Calculated properties

1. ZnGaF5 in Immm, #71: HSE06 V/N 12.7 Å³/atom
2. ordered Hf0.8Zr0.2Ag in P4/mmm, #123: HSE12s V/N 19.7 Å³/atom
3. Ag4In3 in I4/mmm, #139, pressure: 20 GPa: PBEsol V/N 16.5 Å³/atom
4. Mg2CuAlS4 in I-42m, #121: r²SCAN V/N 20.4 Å³/atom
5. ordered Sn0.75Si0.75Ge0.5C in Cm, #8, -1.6% (001) biaxial strain: PBEsol V/N 16.0 Å³/atom
6. Pd6BiAs in R-3m, +1.5% uniaxial strain along [0001]: r²SCAN V/N 16.5 Å³/atom
7. SrRh2SiGe in Cm: PBEsol V/N 18.0 Å³/atom
8. RaN2 in C2/c, +1.5% biaxial strain in the (010) plane: r²SCAN V/N 20.5 Å³/atom
9. Hf2ZrO in Cc, +0.5% biaxial strain in the (001) plane: HISS V/N 17.5 Å³/atom
10. TaNiCo4 in F-43m: optB88-vdW V/N 11.8 Å³/atom
11. stannite-type Cu2ZnGeTe4, +0.5% (110) biaxial strain: N12 V/N 27.1 Å³/atom
12. fergusonite LuNbO4 in C2/c: r2SCAN+SOC V/N 11.8 Å³/atom